Calculated properties

| compound | space group | method | bulk elastic modulus [GPa] |
|---|---|---|---|
| Mg6HfS8 | Fm-3m, no. 225 | DFT-r2SCAN | 69 |